HSE06-D3(BJ)//r2SCAN+rVV10 gives the reaction Ru(PhEt)(Et-chd·H)* + H2 → RuH(PhEt)* + Et-chd·H2 on amorphous HfO2 with 6.7 OH sites per square nanometer on which Ru(PhEt)(Et-chd) has chemisorbed by Ru-O bond formation and H transfer from surface O-H to the Et-chd ligand (supercell area of 1.19 nm²) (remark: not checked against measurements; one patch of a glass that a learned potential made; the precursor's own reaction is doubtful) a reaction energy (from the separated reactants to the adsorbed products) of 0.43 eV, a reaction energy (from the separated reactants to the separated products) of 0.69 eV and a desorption energy of the gaseous product of 0.25 eV.